| crystal | case | functional | remark | interatomic Cl-C distance in the activated complex (bond cleaved by the reaction) [Å] | lower bound on the imaginary frequency of the first-order saddle point [cm^-1] |
|---|---|---|---|---|---|
| bare CoSi2(111), ending in a Si-Co-Si trilayer | etch step CCl4(g) → CCl3 (near the surface, with no covalent bond to it) + Cl (on 1 Co and 1 Si) (CCl4 breaking its C-Cl bond), 1.10 nm² cell | r2SCAN+rVV10 | - | 1.92 | 113 |
| clean RuAl(110) surface | etch step CCl4(g) → CCl3 (on 1 Ru) + Cl (on 1 Ru), where the CCl3 is held only through its Cl, with no bond from its C to the surface (CCl4 breaking its C-Cl bond), surface area of 1.00 nm² per cell | r2SCAN+rVV10 | r2SCAN+rVV10's magnetism here may be an artefact | 2.47 | 115 |